rhombohedral As2BaHf [R-3m, rhombohedral]; r²SCAN+SOC; calculated electronic band gap 0.0 eV
orthorhombic CoGe2Hf3 [Pnma, orthorhombic], (001) facet, d_slab = 15.4 Å; r2SCAN; calculated electronic band gap 0.0 eV
GdHg, thin film exposing the (110) face, ~13 Å thick, outermost Gd replaced by Mn; HSE06; calculated electronic band gap 0.0 eV
tetragonal GaNi2SbZr2 [I-42d, tetragonal], (110) facet, d_slab = 4.2 Å; r2SCAN (remark: doubtful: the gap is so narrow that the bands may be crossed or inverted); calculated electronic band gap 0.1 eV